At the optB88-vdW level, CdGeCl6 in R-3 shows a reciprocal of the direction-averaged inverse hole effective mass of 1.687 mₑ, a polycrystalline shear modulus in the Voigt-Reuss-Hill approximation of 16.23 GPa, a Young's modulus (Voigt–Reuss–Hill average) of 42.41 GPa, a C11 of 56.23 GPa and a C12 of 24.34 GPa.
At the r²SCAN level, cubic YbKBr3 in Pm-3m (+0.75% equibiaxial strain in (111)) (remark: doubtful) shows a reciprocal of the direction-averaged inverse hole effective mass of 1.370 mₑ.
At the r2SCAN+D3(BJ) level, triclinic C3H5N9 in P-1 (at 3 GPa) (remark: doubtful) shows a reciprocal of the direction-averaged inverse hole effective mass of 4.421 mₑ.
According to AM05, trigonal Zn5MgSe2Te4 in P3m1 has a reciprocal of the direction-averaged inverse hole effective mass of 0.291 mₑ.
At the MS-B86bl level, hexagonal BaHSeI in P6_3mc shows a reciprocal of the direction-averaged inverse hole effective mass of 2.096 mₑ.
According to GGA-PBEsol, orthorhombic B3AlNP3 in Amm2 (remark: doubtful: the gap is so narrow that the bands may be inverted) has a reciprocal of the direction-averaged inverse hole effective mass of 0.324 mₑ.
According to r²SCAN, cubic boron phosphide has a reciprocal of the direction-averaged inverse hole effective mass of 0.265 mₑ.
According to SOGGA, rhombohedral C3I3As3 in R-3c (at 3 GPa) has a reciprocal of the direction-averaged inverse hole effective mass of 1.044 mₑ.